Calculated properties

Within rev-vdW-DF2//r²SCAN+rVV10, the reaction HCl(g) → HCl(surface, split or whole) on restructured a-SiO2 terminated by free OH after adsorption of 2.8 HCl molecules per nm² (simulation cell with a 1.45 nm² cross-section parallel to the surface) (remark: not checked against measurements; a rebuilt layer, which a real surface needn't reach; its edge-sharing tetrahedra may be unusually reactive; one patch of a glass that a learned potential made) is found to have a mean reaction energy (from zero up to this coverage) of -0.99 eV and a mean reaction energy (from 1.4 per nm² up to this coverage) of -0.69 eV.

The reaction O(surface) + 2 HF(g) → 2 F(surface) + H2O(g) on rearranged form of fluorinated monoclinic ZrO2(-111), with F, after replacing 3.0 O per nm² by 2 F each (1.33 nm² cell) was studied in r²SCAN+rVV10 (remark: not checked against measurements; a rebuilt layer, which a real surface needn't reach), where its mean reaction energy (from zero up to this coverage) equals -1.37 eV and its mean reaction energy (from 2.3 per nm² up to this coverage) equals -1.13 eV.

Within RPBE//r²SCAN+rVV10, the reaction O(surface) + Br2(g) → 2 Br(surface) + 1/2 O2(g) on clean rutile TiO2(110) surface after O → 2 Br exchange at 2.6 O sites per nm² (simulation cell with a 1.15 nm² cross-section parallel to the surface) (remark: not checked against measurements; a rebuilt layer, which a real surface needn't reach; sensitive to the slab's thickness) is found to have a mean reaction energy (from zero up to this coverage) of 1.29 eV.

The reaction HCl(g) → HCl(surface, split or whole) on initially clean amorphous InGaZnO4 after adsorption of 12.0 HCl/nm² (simulation cell with a 1.16 nm² cross-section parallel to the surface) was studied in rev-vdW-DF2//r²SCAN+rVV10 (remark: not checked against measurements; a rebuilt layer, which a real surface needn't reach; one patch of a glass that a learned potential made), where its mean reaction energy (from zero up to this coverage) equals -1.34 eV and its mean reaction energy (from 7.7 per nm² up to this coverage) equals -0.98 eV.

The reaction S(surface) + 2 H2O(g) → 2 O(surface) + H2S(g) + H2(g) on single-layer MoS2 after substitution of 2 O for each of 11.5 S atoms per nm² (simulation cell with a 1.40 nm² cross-section parallel to the surface) was studied in rev-vdW-DF2//r²SCAN+rVV10 (remark: not checked against measurements; a rebuilt layer, which a real surface needn't reach), where its mean reaction energy (from zero up to this coverage) equals 2.15 eV and its mean reaction energy (from 8.6 per nm² up to this coverage) equals 1.37 eV.

Within r²SCAN+rVV10, the reaction HF(g) → F(surface) + 1/2 H2(g) on initially clean Mo(100) after adsorption of 15.2 F atoms per nm² (simulation cell with a 0.79 nm² cross-section parallel to the surface) (remark: this method missed its lab check; r2SCAN+rVV10's magnetism here may be an artefact) is found to have a mean reaction energy (from zero up to this coverage) of -1.43 eV.

The reaction O(surface) + 2 HF(g) → 2 F(surface) + H2O(g) on rearranged configuration of F-bearing a-HfO2 after F-for-O substitution (5.0 O nm⁻², 2 F per O) (simulation cell with a 1.20 nm² cross-section parallel to the surface) was studied in RPA@PBEsol//r²SCAN+rVV10 (remark: not checked against measurements; a rebuilt layer, which a real surface needn't reach; one patch of a glass that a learned potential made), where its mean reaction energy (from zero up to this coverage) equals -1.28 eV.

Within rev-vdW-DF2//r²SCAN+rVV10, the reaction H(g) → H(surface) on H/TiN(100) with 16.8 H atoms nm⁻² adsorbed on the originally clean surface (simulation cell with a 0.71 nm² cross-section parallel to the surface) (remark: not checked against measurements; a rebuilt layer, which a real surface needn't reach) is found to have a mean reaction energy (from zero up to this coverage) of -2.38 eV.